| Compound | Functional | Result |
|---|---|---|
| Σ5(310) Pt bicrystal with Bi at the boundary | Our DFT code (PBE) | grain boundary energy -0.225 J/m2; E$_{seg}$ -1.72 eV per solute; segregation energy of the most weakly bound solute -1.72 eV |
| (B, H)-codoped Σ5(310) GB in Ir | DFT (PBE) | grain boundary energy -0.076 J/m2; segregation energy of the most weakly bound solute -0.741 eV; e$_{GB}$ 0.632 Å |
| Mo Σ5(210) grain boundary with two B atoms | VASP (PBEsol) | grain boundary energy -3.26 J/m2; embrittling potency -0.809 eV per solute; e$_{GB}$ 0.730 Å |
| (B, Nb)-codoped Σ5(210) GB in Cu | VASP (PBEsol) | grain boundary energy -0.979 J/m2; interface separation work (W$_{sep}$) 3.70 J/m2; e$_{GB}$ 0.926 Å |